Calculated properties

Q: What does rev-vdW-DF2 give for the transition state for diffusion of H into the TiN(100) surface (9.8 H/nm² (7/cell), weakest-bound adatom, surface ↔ subsurface (≤ 2.15 Å deep), most stable site of each, rest on the surface) (remark: the saddle leads to a state with another adatom moved)?
A: The signed vertical distance of H above the clean slab's top atoms is -0.94 Å, the nearest-neighbor H–Ti distance is 1.76 Å, the nearest-neighbor H–N distance is 2.02 Å, the d(H–H) to the nearest other atom of the adlayer is 2.45 Å and the H Bader charge is -0.39 e.

Task: estimate the harmonic transition-state theory on optB88-vdW//rev-vdW-DF2 result for the reaction SiH3Cl* → SiH2Cl* + H* on Si-terminated tetragonal MoSi2(112) precovered with 19.4 Mo per nm² (1.24 nm² cell) (remark: the same calculation in rev-vdW-DF2 missed its lab check on clean surfaces' barriers; an adsorbed state may be short-lived; it may split as it lands; the path may rise further; only an estimate, as no saddle converged).
Answer: log10 k_fwd (s⁻¹) at 200 °C 10.4, log10 k_fwd (s⁻¹) at 300 °C 10.7 and log10 k_fwd (s⁻¹) at 400 °C 11.0

Q: What does r2SCAN+rVV10//rev-vdW-DF2 give for the reaction IrO(MeCp)* → IrO* + (MeCp)* on Ir(100) (remark: the same calculation in rev-vdW-DF2 missed its lab check; an adsorbate's ring lies on the surface, and has nearly left its metal)?
A: The forward activation barrier from the adsorbed reactant is 0.15 eV.

Q: What does DFT-r2SCAN give for an O atom (bonded to 3 Ga; 3.20 Å from the defect) at an O vacancy holding two H (charge 0; as two H on metals; the missing O was bonded to 3 Ga; nearest metals Ga at 1.7 Å, Ga at 2.1 Å, Ga at 2.9 Å, Ga at 3.2 Å and Ga at 3.5 Å) in Ga2O3 (amorphous) (remark: such values missed their lab check; a learned potential made the glass)?
A: The ¹⁷O C_Q is 5.77 MHz and the asymmetry ηQ of the quadrupole coupling tensor is 0.17.

Task: estimate the binary-encounter-Bethe (BEB) theory on G0W0 levels//ωB97X-D3(BJ) result for gaseous GaMe(nPr) (name: methyl(propyl)gallium) (remark: this method missed its lab check).
Answer: peak total electron-impact ionisation cross-section 16.0 Å²

Task: estimate the DFT-r2SCAN result for a Zn atom (neighbours O at 1.91, 1.99 and 1.99 Å; H at 1.76 Å; nearest metal In at 2.93 Å; 1.76 Å from the defect) at an O vacancy with one H 3.3 Å away (charge 0; as H on metal; the missing O was bonded to 1 In, 1 Ga and 1 Zn; the metals nearest to the vacant site are In at 1.7 Å, Zn at 2.1 Å, In at 2.2 Å, Ga at 3.4 Å and In at 3.5 Å) in amorphous In-Ga-Zn-O (In:Ga:Zn = 2:1:2) (remark: not checked against measurements; a learned potential made the glass; the isotropic part lacks core polarization; this form is never the stable one in HSE06).
Answer: ⁶⁷Zn Fermi contact coupling constant -10.4 MHz, smallest-magnitude principal value of the ⁶⁷Zn hyperfine tensor -8.5 MHz, principal value of A(⁶⁷Zn) with the second-largest magnitude -10.0 MHz and largest-magnitude ⁶⁷Zn A-tensor principal component -12.7 MHz

Task: estimate the DFT-r2SCAN result for Sn-doped polar orthorhombic ZrO2 (Pca2₁) with Sn on 6.25% of cation sites ((111)-oriented film, ε = +2% (biaxial), one Zr30Sn2O64 special quasirandom structure, monodomain, x1 along the long cell axis, x3 along P referenced to fluorite) (remark: not checked against measurements).
Answer: out-of-plane d33,f of a substrate-clamped film -1.73 pm/V

Task: estimate the DFT-HSE06 result for an O-on-P substitution adjacent to a Si-on-In substitution (O_P–Si_In) in InP (indium phosphide) (ground-state structure at each charge state q).
Answer: hydrostatic strain-induced shift in formation energy for charge state q = 0 at ΔV/V = -1.5% -224 meV, hydrostatic strain-induced shift in formation energy for charge state q = 0 at ΔV/V = +1.5% 207 meV, change in defect formation energy at -2% biaxial strain in the (001) plane, most favorable orientation, charge state 0 -590 meV, change in defect formation energy at +2% biaxial strain in the (001) plane, most favorable orientation, charge state 0 109 meV, formation energy at -1% strain under [110] uniaxial stress relative to the unstrained crystal, charge state 0, energetically most favourable orientation -162 meV and formation energy at +1% strain under [110] uniaxial stress relative to the unstrained crystal, charge state 0, energetically most favourable orientation -6 meV

Q: What does DFT-HSE06 give for Si occupying one C site near the interface between (1-100)-oriented 4H-SiC and its SiO2 overlayer (1.0 Å inside the 4H-SiC as measured from interface 2, site with 4 bonds to Si) (remark: one site in one model; its rebonding leaves an atom further out short of a bond)?
A: The total spin magnetization in charge state +2 is 0.00 μB, the nearest-neighbor distance of the Si atom, to C, charge state +2 is 2.079 Å and the Q(Si) from IAO analysis, charge state +2 is -0.03 e.

Q: What does r2SCAN with a full core hole give for an O atom (neighbours Zn at 2.03 Å (which has 4 O), In at 2.15 Å (6 O), In at 2.15 Å (6 O), In at 2.39 Å (6 O)) in amorphous In-Zn oxide (In:Zn = 5:1) (defect-free, quenched sample 4, 1 eV broadening, energy scale calibrated to ZnO's measured peak) (remark: not checked against measurements; a learned potential made the glass)?
A: The oxygen K-edge photoabsorption cross section at peak 1 of 3 is 0.93 Mb, the cross section at the 2nd of 3 maxima in the O K-edge NEXAFS is 0.91 Mb and the σ_peak (O K-edge XAS, peak 3 of 3) is 0.70 Mb.

Task: estimate the DD-PBE0 on HSE06 geometries result for a Tc-on-Al substitution (Tc_Al) in α-alumina (space group R-3c, No. 167) (charge +3, spin 1/2, about C1 symmetry, nucleus: O with 1 Tc at 1.84 Å and 3 Al at 1.93 to 2.16 Å, 1.84 Å from the atom with the most spin).
Answer: a_iso(¹⁷O) -4.30 MHz, anisotropic part b of the ¹⁷O hyperfine interaction (A∥ = a_iso + 2b) -15.7 MHz, ¹⁷O quadrupole coupling constant -3.01 MHz and local spin population from Voronoi analysis 0.063 electrons

Q: What does DFT-r2SCAN give for a Ga atom (bonded to 4 O; 2.53 Å from the defect) at interstitial H (charge +1; as a hydroxyl; nearest metals Ga at 2.4 Å, Ga at 2.5 Å, Ga at 2.7 Å, Ga at 2.7 Å and In at 3.5 Å) in In-Ga-O in the amorphous phase (In:Ga at. ratio 1:5) (remark: not checked against measurements; a learned potential made the glass; includes a lasting rearrangement of the glass; without the cell's charged background, about 0.2 eV higher per unit of positive charge; with the core hole its sign may differ)?
A: The initial-state Ga 1s binding energy relative to the average for gallium in the defect-free film is -0.16 eV and the initial-state chemical shift of the Ga 1s XPS binding energy from the same atom's defect-free value is -0.13 eV.